DFT results

When Zn4PbSe2Te3 (R3m, no. 160) (at the lattice parameters of CdZn4Se2Te3) is calculated with PET-MAD-S 1.6+D3(BJ) (machine-learned potential), the softest optical mode frequency at q = 0 (negative if unstable) is -31.39 cm^-1.
We ran DFT-r2SCAN on HfSi2C3 (Pmm2) and found that its softest optical mode frequency at q = 0 (negative if unstable) is 77.78 cm^-1, its κl,avg (300 K) is 43.55 W/m·K and its orientation-averaged phonon thermal conductivity at room temperature for isotopically pure material is 46.11 W/m·K.